* the aqueous cleavage of the Si-O bond of Si(OH)2F-OSi(OH)3 (a cluster model of SiO2) by NH3, 3 further explicit waters, etchant at 1 mol/L, associative path: PBE0-D3(BJ)/SMD//B3LYP-D4 (remark: this method missed its lab check) Gibbs free energy of the third intermediate (adduct) relative to the separated reactants at 25 °C 78.1 kJ mol⁻¹, fourth transition-state free energy with respect to infinitely separated reactants (silicon–oxygen bond cleavage, 25 °C) 85.2 kJ mol⁻¹, Gibbs free energy of the product complex relative to the separated reactants at 25 °C 21.8 kJ mol⁻¹
* aqueous cleavage of the Hf-O bond of Hf(OH)3-OZr(OH)3 (a cluster model of doped or mixed HfO2) by HF2⁻, explicit solvation by 3 further H2O, 1 mol dm⁻³ etchant, mechanism in which the metal first coordinates the new ligand: ωB97M-V/SMD//B3LYP-D4 (remark: this method missed its lab check; includes the metal's uptake of water; the metal may hold too few waters; forms with a further bridge, which can be much lower, were left out) G(INT3) − G(separated reactants) at 25 °C with the bond intact and a new non-water group bound to the metal -139.5 kJ mol⁻¹, fourth transition-state free energy with respect to infinitely separated reactants (hafnium–oxygen bond cleavage, 25 °C) -84.7 kJ mol⁻¹, Gibbs free energy of the product complex relative to the separated reactants at 25 °C -123.3 kJ mol⁻¹
* cleavage of the Si–Si bond in the Si cluster model SiH2(OH)-Si(OH)3 by aqueous HF2⁻, 3 extra explicit H2O, [etchant] = 1 M, associative pathway: r²SCAN-D4/SMD//B3LYP-D4 (remark: this method missed its lab check) Gibbs free energy of intermediate 3 (bond cleaved, new group on the central atom) relative to the separated reactants at 25 °C 58.9 kJ mol⁻¹, Gibbs energy of the fourth intermediate relative to the separated reactants (with the bond broken and a new group on the center, 25 °C) 59.5 kJ/mol, Gibbs free energy of the fifth transition state (2 H transfers) relative to the separated reactants at 25 °C 45.0 kJ mol⁻¹, Gibbs free energy of the product complex relative to the separated reactants at 25 °C -143.3 kJ mol⁻¹
* aqueous cleavage of the Hf-N bond of Hf(NH2)3-NHHf(NH2)3 (a cluster model of a nitrogen-rich nitride of Hf) by H3PO4, explicit solvation by 3 further H2O, 1 mol dm⁻³ etchant, mechanism in which the metal first coordinates the new ligand: ωB97M-V/SMD//B3LYP-D4 (remark: this method missed its lab check; includes the metal's uptake of water; the metal may hold too few waters; forms with a further bridge, which can be much lower, were left out) G(INT3) − G(separated reactants) at 25 °C with the bond intact and a new non-water group bound to the metal -606.2 kJ mol⁻¹, G(TS4) − G(separated reactants) for H transfer at 25 °C -574.6 kJ mol⁻¹, Gibbs energy of the fourth intermediate relative to the separated reactants (with the bond whole and a new group other than water on the metal, 25 °C) -584.4 kJ/mol, free energy of TS5 (Hf-N bond breaking) at 25 °C with respect to the separated reactants -529.4 kJ mol⁻¹, Gibbs free energy of the product complex relative to the separated reactants at 25 °C -552.8 kJ mol⁻¹
* the aqueous cleavage of the Si-O bond of SiF3-OAs(OH)2 (a cluster model of arsenic-doped oxide) by F⁻, 3 further explicit waters, etchant at 1 mol/L, associative path: r²SCAN-D4/SMD//B3LYP-D4 (remark: this method missed its lab check) Gibbs free energy of the third intermediate (adduct) relative to the separated reactants at 25 °C -14.7 kJ mol⁻¹, fourth transition-state free energy with respect to infinitely separated reactants (silicon–oxygen bond cleavage, 25 °C) -11.9 kJ mol⁻¹, Gibbs free energy of the product complex relative to the separated reactants at 25 °C -34.2 kJ mol⁻¹
* the aqueous cleavage of the Si-O bond of SiF3-OH by OH⁻, 3 further explicit waters, etchant at 1 mol/L, associative path: PBE0-D3(BJ)/SMD//B3LYP-D4 (remark: this method missed its lab check) Gibbs free energy of the third intermediate (adduct) relative to the separated reactants at 25 °C -29.5 kJ mol⁻¹, fourth transition-state free energy with respect to infinitely separated reactants (silicon–oxygen bond cleavage, 25 °C) -28.2 kJ mol⁻¹, Gibbs free energy of the product complex relative to the separated reactants at 25 °C -69.5 kJ mol⁻¹
* H3PO4-promoted hydrolytic cleavage of the Si–O bond of Si(NHSiH3)(OSiH3)(OH)-OSiH3 (a cluster representing silicon oxynitride) in water, 3 extra explicit H2O, [etchant] = 1 M, associative pathway: PBE0-D3(BJ)/SMD//B3LYP-D4 (remark: this method missed its lab check) Gibbs free energy of the third intermediate (adduct) relative to the separated reactants at 25 °C 78.4 kJ mol⁻¹, fourth transition-state free energy with respect to infinitely separated reactants (silicon–oxygen bond cleavage, 25 °C) 80.2 kJ mol⁻¹, Gibbs free energy of the product complex relative to the separated reactants at 25 °C 28.8 kJ mol⁻¹
* HF-assisted hydrolysis of the Si–O bond in the SiO2 cluster model Si(OH)F2-OSiH3 in aqueous solution, 3 extra explicit H2O, [etchant] = 1 M, associative pathway: DLPNO-CCSD(T)/CBS//B3LYP-D4 plus ωB97M-V/SMD solvation (remark: this method missed its lab check) Gibbs free energy of the third intermediate (adduct) relative to the separated reactants at 25 °C 57.7 kJ mol⁻¹, fourth transition-state free energy with respect to infinitely separated reactants (silicon–oxygen bond cleavage, 25 °C) 60.5 kJ mol⁻¹, Gibbs free energy of the product complex relative to the separated reactants at 25 °C 43.9 kJ mol⁻¹
* Si-N bond breaking by HF(aq) in SiCN modeled as a Si(CH3)(NH2)2-NHSiH3 cluster, 3 extra explicit H2O, [etchant] = 1 M, associative pathway: LC-ωPBE-D3(BJ)/SMD//B3LYP-D4 (remark: this method missed its lab check) Gibbs free energy of the third intermediate (adduct) relative to the separated reactants at 25 °C -51.6 kJ mol⁻¹, ΔG(TS4) vs. separated reactants (Si-F formation, 25 °C) -10.2 kJ mol⁻¹, ΔG of adduct intermediate IM4 with respect to the separate reactants at 25 °C -42.6 kJ mol⁻¹, ΔG for forming the fifth intermediate, an adduct, from the separate reactants at 25 °C -2.6 kJ mol⁻¹, Gibbs energy of the sixth transition state relative to the separated reactants (H transfer, 25 °C) -1.6 kJ/mol, ΔG(INT6) vs. separated reactants (adduct, 25 °C) -9.6 kJ mol⁻¹
* the aqueous cleavage of the Si-O bond of Si(OSiH3)2(OH)-OSiH3 (a cluster model of SiO2) by NH3, 3 further explicit waters, etchant at 1 mol/L, associative path: r²SCAN-D4/SMD//B3LYP-D4 (remark: this method missed its lab check) Gibbs free energy of the third intermediate (adduct) relative to the separated reactants at 25 °C 92.6 kJ mol⁻¹, ΔG of adduct intermediate IM4 with respect to the separate reactants at 25 °C 92.7 kJ mol⁻¹, fourth transition-state free energy with respect to infinitely separated reactants (silicon–oxygen bond cleavage, 25 °C) 93.3 kJ mol⁻¹, Gibbs free energy of the product complex relative to the separated reactants at 25 °C 50.5 kJ mol⁻¹
* reaction of the F⁻ anion with the silicon nitride model compound Si(NH2)2F-NHSiH3 to break the Si–N bond under aqueous conditions, 6 extra explicit H2O, [etchant] = 1 M, associative pathway: ωB97M-V/SMD//B3LYP-D4 (remark: this method missed its lab check) Gibbs free energy of the third intermediate (adduct) relative to the separated reactants at 25 °C -27.6 kJ mol⁻¹, ΔG(isolated reactants → TS4 with 2 H transfers) at 25 °C 32.7 kJ mol⁻¹, ΔG of adduct intermediate IM4 with respect to the separate reactants at 25 °C -2.7 kJ mol⁻¹, Gibbs energy of the fifth transition state relative to the separated reactants (Si-F forms and H transfer, 25 °C) 35.2 kJ/mol, ΔG for forming the fifth intermediate, an adduct, from the separate reactants at 25 °C -5.9 kJ mol⁻¹, ΔG(INT6) vs. separated reactants (adduct, 25 °C) -0.8 kJ mol⁻¹
* Si(NH2)3-N(SiH3)2 + NH4⁺/HF2⁻ reaction in water (Si–N cleavage, silicon nitride cluster model), 1 M pre-complexed etchant, +3 explicit H2O, associative route: ωB97M-V/C-PCM//B3LYP-D4 (remark: this method missed its lab check) Gibbs free energy of the third intermediate (adduct) relative to the separated reactants at 25 °C -45.5 kJ mol⁻¹, Gibbs energy ΔG of the fourth TS (silicon–nitrogen bond cleavage and hydrogen transfer) relative to the separate reactants at 25 °C 36.0 kJ mol⁻¹, Gibbs free energy of the product complex relative to the separated reactants at 25 °C -64.2 kJ mol⁻¹
* aqueous cleavage of the Si-O bond of SiF2-O in the ring SiF2O(SiH2O)4 (a cluster model of SiO2) by acid hydrolysis with H3O⁺, 3 extra explicit H2O, [etchant] = 1 M, associative pathway: r²SCAN-D4/SMD//B3LYP-D4 (remark: this method missed its lab check; probably too high, as the hydronium must stay beside the bond) Gibbs free energy of the third intermediate (adduct) relative to the separated reactants at 25 °C 70.2 kJ mol⁻¹, fourth transition-state free energy with respect to infinitely separated reactants (silicon–oxygen bond cleavage, 25 °C) 74.8 kJ mol⁻¹, Gibbs free energy of the product complex relative to the separated reactants at 25 °C 48.2 kJ mol⁻¹
* Sc-O bond breaking by HF2⁻(aq) in Sc2O3 modeled as a Sc(OH)2(H2O)-OSc(OH)2(H2O) cluster, explicit solvation by 3 further H2O, 1 mol dm⁻³ etchant, mechanism in which the metal first coordinates the new ligand: ωB97M-V/C-PCM//B3LYP-D4 (remark: this method missed its lab check; includes the metal's uptake of water; the metal may hold too few waters; forms with a further bridge, which can be much lower, were left out) G(INT3) − G(separated reactants) at 25 °C with the bond intact and a new non-water group bound to the metal -131.7 kJ mol⁻¹, fourth transition-state free energy with respect to infinitely separated reactants (scandium–oxygen bond cleavage, 25 °C) -107.2 kJ mol⁻¹, Gibbs free energy of the product complex relative to the separated reactants at 25 °C -103.6 kJ mol⁻¹
* aqueous cleavage of the Si-N bond of Si(SiH3)(NH2)2-NHSiH3 (a cluster model of silicon-rich nitride) by HF2⁻, 3 extra explicit H2O, [etchant] = 1 M, associative pathway: PBE0-D3(BJ)/SMD//B3LYP-D4 (remark: this method missed its lab check) Gibbs free energy of the third intermediate (adduct) relative to the separated reactants at 25 °C 29.4 kJ mol⁻¹, G(TS4) − G(separated reactants) for H transfer at 25 °C 36.8 kJ mol⁻¹, ΔG of adduct intermediate IM4 with respect to the separate reactants at 25 °C 39.0 kJ mol⁻¹, free energy of TS5 (Si-N bond breaking) at 25 °C with respect to the separated reactants 46.8 kJ mol⁻¹, Gibbs free energy of the product complex relative to the separated reactants at 25 °C -36.1 kJ mol⁻¹
* hydrolytic scission of the Si–Si bond of the silicon model cluster Si(SiH3)(OH)2-SiH3 in water with assistance from ethylenediamine (EDA), 3 extra explicit H2O, [etchant] = 1 M, associative pathway: PBE0-D3(BJ)/SMD//B3LYP-D4 (remark: this method missed its lab check) Gibbs free energy of intermediate 3 (bond cleaved, new group on the central atom) relative to the separated reactants at 25 °C -5.4 kJ mol⁻¹, G(TS4) − G(separated reactants) for H transfer at 25 °C 4.0 kJ mol⁻¹, Gibbs free energy of the product complex relative to the separated reactants at 25 °C -94.9 kJ mol⁻¹